Simulation summary

1. manganese monosulfide (MnS) in R-3m, no. 166, Se_S center, on 1 of 14 sublattice sites: LDA net magnetic moment of the simulation cell (spin only) 0.000 μB, max. atomic spin moment m_s 4.370 μB
2. graphite (carbon) in P63/mmc, no. 194, V_C^0 center (site 1 of 2), supercell of 48 atoms: SCC-DFTB+LJ (tight binding) (remark: doubtful: the moment doesn't fit the electron count, so bands are partly filled on this k-mesh) net magnetic moment of the simulation cell (spin only) 2.142 μB, max. atomic spin moment m_s 0.521 μB
3. rocksalt barium sulphide in Fm-3m, no. 225, V_S^0 center, supercell of 32 atoms: PBEsol (remark: doubtful: the moment doesn't fit the electron count, so bands are partly filled on this k-mesh) net magnetic moment of the simulation cell (spin only) 0.750 μB, max. atomic spin moment m_s 0.015 μB
4. ordered In0.25Ga0.75Se0.5S0.5 in P3m1, no. 156, Pb_In center, on 1 of 4 sublattice sites: PBE+D3(BJ) (remark: doubtful: the moment doesn't fit the electron count, so bands are partly filled on this k-mesh) net magnetic moment of the simulation cell (spin only) 0.556 μB, max. atomic spin moment m_s 0.085 μB
5. lithium nitrate (LiNO3) in R-3c, no. 167, V_Li^0 center, supercell of 30 atoms: PBE+D3(BJ) net magnetic moment of the simulation cell (spin only) 1 μB, max. atomic spin moment m_s 0.068 μB
6. sodium molybdate (Na2MoO4) in I41/amd, no. 141, F_O center, on 1 of 16 sublattice sites: r2SCAN net magnetic moment of the simulation cell (spin only) 1 μB, max. atomic spin moment m_s 0.715 μB
7. boron thiophosphate (BPS4) in I222, no. 23, Ge_P center, 16.7% Ge doping: PBE+D3(BJ) (remark: doubtful) net magnetic moment of the simulation cell (spin only) 0.407 μB, max. atomic spin moment m_s 0.029 μB
8. Ge5Si7 in P3m1, no. 156, V_Ge^0 center (site 4 of 5), supercell of 36 atoms: PBE0 (remark: doubtful) net magnetic moment of the simulation cell (spin only) 0.500 μB, max. atomic spin moment m_s 0.064 μB
9. ordered YTa0.5Nb0.5O4 in C2, no. 5, Nb_Y^0 center (site 2 of 2), supercell of 24 atoms: PBEsol net magnetic moment of the simulation cell (spin only) 1.977 μB, max. atomic spin moment m_s 1.034 μB
10. Pb2ZrTiO6 in P4mm, In substituting for Pb, 1 in 6: PBE net magnetic moment of the simulation cell (spin only) 1 μB, max. atomic spin moment m_s 0.171 μB
11. magnesium orthosilicate (Mg2SiO4) in P-3m1, no. 164, F_O center (site 1 of 2), on 1 of 24 sublattice sites: r2SCAN net magnetic moment of the simulation cell (spin only) 1 μB, max. atomic spin moment m_s 0.122 μB
12. ordered Hf0.5Zr0.5O2 in I41/a, no. 88, V_Zr^0 center, supercell of 24 atoms: r2SCAN net magnetic moment of the simulation cell (spin only) 4 μB, max. atomic spin moment m_s 0.671 μB
13. ordered Si0.5Sn0.5 in P3m1, no. 156, V_Si^0 center (site 2 of 3), supercell of 24 atoms: SCAN net magnetic moment of the simulation cell (spin only) 0.000 μB, max. atomic spin moment m_s 0.000 μB
14. trigonal strontium digermanide, N_i^0 center, supercell of 27 atoms: PBE (remark: doubtful) net magnetic moment of the simulation cell (spin only) 0.307 μB, max. atomic spin moment m_s 0.034 μB
15. YSc4N5 in R-3m, no. 166, C_N center (site 2 of 3), on 1 of 15 sublattice sites: PBEsol (remark: doubtful) net magnetic moment of the simulation cell (spin only) 0.177 μB, max. atomic spin moment m_s 0.053 μB
16. MgCdZnO3 in P21/m, no. 11, F_i^0 center, supercell of 24 atoms: r2SCAN (remark: doubtful: the cell, or its vacuum, may be too small for this result) net magnetic moment of the simulation cell (spin only) 0.999 μB, max. atomic spin moment m_s 0.424 μB
17. Si3CO8 in C2, no. 5, H_i^0 center, supercell of 24 atoms: PBEsol net magnetic moment of the simulation cell (spin only) 1 μB, max. atomic spin moment m_s 0.248 μB
18. MoSSe, Bi_Mo center (next to 4 S and 2 Se) in a sheet, 12.5% Bi doping: PBEsol (remark: doubtful: the moment doesn't fit the electron count, so bands are partly filled on this k-mesh) net magnetic moment of the simulation cell (spin only) 0.549 μB, max. atomic spin moment m_s 0.073 μB
19. VSe2, Al substituting for V in a sheet, under +1.6% of biaxial strain in its plane, 1 in 12: PBEsol (remark: not the ground state; doubtful) net magnetic moment of the simulation cell (spin only) 6.583 μB
20. ordered Sc0.8In0.2N in R-3m, no. 166, F_i^0 center, supercell of 30 atoms: PBE (remark: doubtful) net magnetic moment of the simulation cell (spin only) 0.321 μB, max. atomic spin moment m_s 0.072 μB
21. SnGe2Si3N8 in Pm, neutral N vacancy (site 8 of 8), 28-atom cell: PBE (remark: doubtful) net magnetic moment of the simulation cell (spin only) 0.125 μB, max. atomic spin moment m_s 0.011 μB
22. BaZrO3 in I4/mcm, Sb substituting for Zr, 1 in 6: PBE (remark: doubtful) net magnetic moment of the simulation cell (spin only) 0.111 μB, max. atomic spin moment m_s 0.019 μB
23. Ga6P5As in R3, Pb substituting for Ga (site 3 of 4), 1 in 12: PBE (remark: doubtful) net magnetic moment of the simulation cell (spin only) 0.243 μB, max. atomic spin moment m_s 0.029 μB
24. ordered Mg0.75Zn0.25O in Pm-3m, no. 221, H_i^0 center, supercell of 32 atoms: PBE (remark: doubtful) net magnetic moment of the simulation cell (spin only) 0.410 μB, max. atomic spin moment m_s 0.030 μB
25. Ba2F2BrCl in P4mm, no. 99, O_Cl center, on 1 of 4 sublattice sites: PBEsol net magnetic moment of the simulation cell (spin only) 1 μB
26. ordered ScIn0.5Al0.5O3 in R3, no. 146, V_In^0 center, supercell of 40 atoms: PBE net magnetic moment of the simulation cell (spin only) 2.998 μB, max. atomic spin moment m_s 0.461 μB
27. ordered K0.5Rb1.5SeBr3Cl3 in R3m, no. 160, Sb_Se center (site 2 of 2), on 1 of 4 sublattice sites: PBE+D3(BJ) (remark: doubtful: the moment doesn't fit the electron count, so bands are partly filled on this k-mesh) net magnetic moment of the simulation cell (spin only) 0.556 μB, max. atomic spin moment m_s 0.103 μB
28. Pb2TiRuO6 in I4/m, no. 87, F_O center (site 1 of 2), 16.7% F doping: HSEsol net magnetic moment of the simulation cell (spin only) 1 μB, max. atomic spin moment m_s 0.599 μB
29. PbMg2S3O12 in P63/m, no. 176, H_i^0 center, supercell of 36 atoms: SCAN net magnetic moment of the simulation cell (spin only) 1 μB, max. atomic spin moment m_s 0.377 μB
30. tin carbide (SnC) in P63mc, no. 186, H_i^0 center, supercell of 32 atoms: LDA net magnetic moment of the simulation cell (spin only) 0.992 μB, max. atomic spin moment m_s 0.474 μB
31. K5AuAs2 in P63/mmc, Ge substituting for As, 1 in 8: PBEsol (remark: doubtful: the moment doesn't fit the electron count, so bands are partly filled on this k-mesh) net magnetic moment of the simulation cell (spin only) 0.600 μB, max. atomic spin moment m_s 0.089 μB
32. Al5P3Sb2 in I-4m2, neutral Sb vacancy, 30-atom cell: PBEsol (remark: doubtful: the moment doesn't fit the electron count, so bands are partly filled on this k-mesh) net magnetic moment of the simulation cell (spin only) 0.738 μB, max. atomic spin moment m_s 0.028 μB